r2SCAN run on Ta₂Fe₇ (Fmmm, No. 69) finished: density = 10.77 g/cm³, energy above competing phases = 23 meV/atom, cohesive energy = 5.43 eV/atom, states at Fermi level = 0.49 per eV per atom
r2SCAN run on Pm15SbSe8O48 (P1) finished: electronic permittivity by r2SCAN = 3.96